First-principles data

## o-hafnium(IV) oxide [Pca2_1], Sr–F complex (SrHf–FO), charge 0, spin 1/2, on the O site with 3 Hf at a mean 2.10 Å, about C1 symmetry, nucleus: Hf with 7 O at 2.03 to 2.27 Å, 3.99 Å from the atom with the most spin
PBEsol on HSE06 geometries results
remark: this charge is never the stable one; the electron may be partly the host's own
net unpaired spin inside the atomic Voronoi polyhedron: 0.009 electrons

## diamond cubic elemental silicon, vanadium interstitial defect complexed with an Au substitutional, charge +1, spin 1/2, about C2v symmetry, nucleus: Si with 4 Si at 2.36 to 2.37 Å, 7.07 Å from the atom with the most spin, mean of 2 alike
r2SCAN on HSE06 geometries results
remark: the ground state is unsure; may be spin-contaminated
net unpaired spin inside the atomic Voronoi polyhedron: -0.034 electrons

## 4H-SiC [P63mc], B on C's site next to S on C's site, 4H polytype, charge 0, spin 1/2, on the hexagonal site of C and the quasi-cubic site of C, about C1 symmetry, nucleus: C with 4 Si at 1.84 to 1.90 Å, 1.84 Å from the atom with the most spin
PBEsol on HSE06 geometries results
remark: probably depends on the cell's size
net unpaired spin inside the atomic Voronoi polyhedron: 0.022 electrons